{"compound": "tetragonal RuCoNi", "space_group": "I4mm", "method": "PBEsol", "mass density [g/cm3]": 10.67, "average nearest-neighbor distance ⟨dNN⟩ [Å]": 2.479, "unit cell dimension a [Å]": 2.550, "⟨dNN⟩ (Ru site, 12-fold coordination) [Å]": 2.534}
{"compound": "Pb2NbSnO6", "space_group": "P4mm", "method": "PBEsol", "mass density [g/cm3]": 8.277, "average nearest-neighbor distance ⟨dNN⟩ [Å]": 2.097, "unit cell dimension a [Å]": 4.029, "length of lattice vector c [Å]": 8.924, "⟨dNN⟩ (Nb site, 6-fold coordination) [Å]": 2.031}
{"compound": "hexagonal MoRh", "space_group": "P-6m2", "method": "PBEsol", "mass density [g/cm3]": 11.51, "average nearest-neighbor distance ⟨dNN⟩ [Å]": 2.713, "unit cell dimension a [Å]": 2.742, "length of lattice vector c [Å]": 4.407, "⟨dNN⟩ (Rh site, 12-fold coordination) [Å]": 2.727}
{"compound": "HgInSnO4", "space_group": "Pmc21", "method": "PBEsol", "mass density [g/cm3]": 8.618, "average nearest-neighbor distance ⟨dNN⟩ [Å]": 2.154, "unit cell dimension a [Å]": 3.278, "lattice parameter b [Å]": 10.63, "length of lattice vector c [Å]": 5.506, "⟨dNN⟩ (Hg site, 5-fold coordination) [Å]": 2.501}
{"compound": "rhombohedral ZrTiC2", "space_group": "R-3m", "method": "PBEsol", "mass density [g/cm3]": 5.971, "average nearest-neighbor distance ⟨dNN⟩ [Å]": 2.223, "unit cell dimension a [Å]": 3.184, "length of lattice vector c [Å]": 15.50, "⟨dNN⟩ (Ti site, 6-fold coordination) [Å]": 2.199}
{"compound": "In8As5Sb3", "space_group": "Pmm2", "system": "Pmm2 order with 54% unlike pairs", "method": "PBE", "mass density [g/cm3]": 5.353, "average nearest-neighbor distance ⟨dNN⟩ [Å]": 2.724, "unit cell dimension a [Å]": 4.497, "lattice parameter b [Å]": 9.010, "length of lattice vector c [Å]": 12.70}
{"compound": "trigonal InB2As2P", "space_group": "P3m1", "method": "PBEsol", "mass density [g/cm3]": 5.289, "average nearest-neighbor distance ⟨dNN⟩ [Å]": 2.119, "unit cell dimension a [Å]": 3.202, "length of lattice vector c [Å]": 22.43, "⟨dNN⟩ (B site, 4-fold coordination) [Å]": 1.998}
{"compound": "trigonal ReSSe", "space_group": "P-3m1", "method": "PBE+D3(BJ)", "mass density [g/cm3]": 9.181, "average nearest-neighbor distance ⟨dNN⟩ [Å]": 2.434, "unit cell dimension a [Å]": 3.156, "length of lattice vector c [Å]": 12.46, "⟨dNN⟩ (Re site, 6-fold coordination) [Å]": 2.471}